r2SCAN on HSE06 geometries predicts that C on Si's site next to N on O's site in α-quartz SiO2 [P3221] (charge 0, spin 1/2, about C1 symmetry, nucleus: O with 2 Si at 1.62 Å, 2.71 Å from the atom with the most spin) has an e²qQ/h for ¹⁷O of -5.48 MHz and a Voronoi spin population of the atom of 0.005 electrons.

DD-PBE0 on HSE06 geometries gives Sb on Zr's site in monoclinic ZrO2 [P21/c] (charge 0, spin 1/2, about C1 symmetry, nucleus: O with 3 Zr at 2.11 to 2.22 Å, 2.55 Å from the atom with the most spin) (remark: this charge is never the stable one; the sign means little, as η is near 1) an e²qQ/h for ¹⁷O of 0.70 MHz.

r2SCAN on HSE06 geometries predicts that a vacancy of Hf next to a vacancy of O in monoclinic HfO2 [P21/c] (charge -1, spin 1/2, on the O site with 3 Hf at a mean 2.08 Å, about C1 symmetry, nucleus: O with 2 Hf at 1.93 to 1.98 Å, 2.79 Å from the atom with the most spin) (remark: this charge is never the stable one) has an e²qQ/h for ¹⁷O of 1.34 MHz and a Voronoi spin population of the atom of 0.047 electrons.

r2SCAN on HSE06 geometries predicts that a P substitutional on O in β-gallium oxide (charge +2, spin 1/2, on the O site with 3 Ga at a mean 1.91 Å, about C1 symmetry, nucleus: O with 3 Ga at 1.82 to 1.92 Å, 3.07 Å from the atom with the most spin) (remark: this charge is never the stable one) has an e²qQ/h for ¹⁷O of 6.46 MHz and a Voronoi spin population of the atom of 0.034 electrons.

hybrid DFT (HSE06) predicts that an oxygen–gallium divacancy in InGaZnO$_4$ (IGZO) [P2/m, #10] (Ga and Zn ordered in rows, charge 0, spin 1/2, on the O site with 2 Ga and 2 Zn at a mean 1.99 Å, about C1 symmetry, nucleus: O with 2 Ga at 1.88 to 2.17 Å and 2 Zn at 1.99 to 2.00 Å, 2.55 Å from the atom with the most spin) (remark: the sign means little, as η is near 1) has an e²qQ/h for ¹⁷O of -2.75 MHz and a η$_{EFG}$ of 1.

DD-PBE0 on HSE06 geometries gives a defect pair of interstitial H and a vacancy on the O sublattice in hafnon (hafnium silicate) (charge -2, spin 1/2, about C1 symmetry, nucleus: O with 1 Si at 1.72 Å and 2 Hf at 2.09 to 2.21 Å, 3.79 Å from the atom with the most spin) (remark: the sign means little, as η is near 1) an e²qQ/h for ¹⁷O of 2.82 MHz.

hybrid DFT (HSE06) gives a Fe substitutional on Sn in cassiterite (tin dioxide) (charge +1, spin 3/2, about D2h symmetry, nucleus: O with 1 Fe at 1.93 Å and 2 Sn at 2.12 Å, 1.93 Å from the atom with the most spin, mean of 2 alike) (remark: the ground state is unsure; the sign means little, as η is near 1) an e²qQ/h for ¹⁷O of 8.20 MHz and a η$_{EFG}$ of 0.92.

r2SCAN on HSE06 geometries predicts that a defect pair of interstitial O and an Al substitutional on Si in beta-silicon nitride (charge +1, spin 1, about C1 symmetry, nucleus: O with 1 N at 1.45 Å and 1 Al at 1.92 Å, part of the defect, 3.63 Å from the atom with the most spin) (remark: the sign means little, as η is near 1) has an e²qQ/h for ¹⁷O of -14.8 MHz.

r2SCAN on HSE06 geometries gives F on O's site in HfZrO4 [Pc] (polar orthorhombic phase, Hf and Zr in alternate (001) planes, charge 0, spin 1/2, on the O site with 1 Hf and 2 Zr at a mean 2.11 Å, about C1 symmetry, nucleus: O with 2 Zr at 2.01 to 2.21 Å and 1 Hf at 2.09 Å, 2.21 Å from the atom with the most spin) an e²qQ/h for ¹⁷O of 1.44 MHz and a Voronoi spin population of the atom of 0.052 electrons.

r2SCAN on HSE06 geometries gives an In substitutional on Al in α-alumina (charge +1, spin 1/2, about C1 symmetry, nucleus: O with 4 Al at 1.89 to 2.10 Å, 2.39 Å from the atom with the most spin) an e²qQ/h for ¹⁷O of -3.78 MHz and a Voronoi spin population of the atom of 0.311 electrons.

r2SCAN on HSE06 geometries gives P on O's site in MgO [Fm-3m] (charge +2, spin 1/2, about C2 symmetry, nucleus: O with 6 Mg at 2.08 to 2.14 Å, 3.22 Å from the atom with the most spin, mean of 2 alike) (remark: this charge is never the stable one) an e²qQ/h for ¹⁷O of 0.63 MHz and a Voronoi spin population of the atom of 0.020 electrons.

r2SCAN on HSE06 geometries gives a Cu substitutional on In in cubic indium oxide (charge -1, spin 1/2, on the In site with 6 O at a mean 2.19 Å, about C2 symmetry, nucleus: O with 1 Cu at 1.99 Å and 3 In at 2.18 to 2.21 Å, 1.99 Å from the atom with the most spin, mean of 2 alike) an e²qQ/h for ¹⁷O of 1.82 MHz and a Voronoi spin population of the atom of 0.087 electrons.

r2SCAN on HSE06 geometries gives a defect pair of a vacancy on the Zn sublattice and a F substitutional on O in ZnO (zinc oxide) (charge 0, spin 1/2, about C1 symmetry, nucleus: O with 3 Zn at 2.00 to 2.01 Å, with the most spin) an e²qQ/h for ¹⁷O of -5.99 MHz and a Voronoi spin population of the atom of 0.527 electrons.

r2SCAN on HSE06 geometries predicts that a Cu substitutional on Ti in tetragonal strontium titanate [I4/mcm, #140] (charge -2, spin 1/2, about C1 symmetry, nucleus: O with 1 Ti at 1.80 Å, 1 Cu at 2.07 Å and 4 Sr at 2.60 to 2.87 Å, 2.07 Å from the atom with the most spin) (remark: some of the distortion may be the host's own) has an e²qQ/h for ¹⁷O of -0.90 MHz and a Voronoi spin population of the atom of 0.030 electrons.

r2SCAN on HSE06 geometries predicts that Al on Ti's site in rutile TiO2 [P42/mnm] (charge +1, spin 1, about Cs symmetry, nucleus: O with 3 Ti at 1.95 to 1.96 Å, 2.73 Å from the atom with the most spin, mean of 4 alike) has an e²qQ/h for ¹⁷O of 1.38 MHz and a Voronoi spin population of the atom of 0.027 electrons.